monoclinic HfO2 in P21/c, La on Hf's site next to interstitial Cu, charge +1, spin 1/2, about C1 symmetry, nucleus: Hf with 7 O at 2.06 to 2.21 Å and 1 Cu at 2.56 Å, 2.56 Å from the atom with the most spin | PBEsol on HSE06 geometries (remark: hardly checked against measurements for such a metal; the isotropic part lacks core polarization) | isotropic ¹⁷⁷Hf hyperfine coupling a -5.33 MHz | axial ¹⁷⁷Hf hyperfine coupling b (A∥ = a + 2b) -0.22 MHz
ordered Hf0.5Zr0.5O2 in Pc, pair made of yttrium replacing zirconium and hydrogen in an interstitial position, polar orthorhombic phase, Hf and Zr in alternate (001) planes, charge -1, spin 1/2, about C1 symmetry, nucleus: Hf with 7 O at 2.04 to 2.28 Å and 1 H at 2.40 Å, 3.38 Å from the atom with the most spin | DD-PBE0 on HSE06 geometries (remark: hardly checked against measurements for such a metal; this charge is never the stable one; the isotropic part lacks core polarization) | isotropic ¹⁷⁷Hf hyperfine coupling a -8.80 MHz | axial ¹⁷⁷Hf hyperfine coupling b (A∥ = a + 2b) 0.94 MHz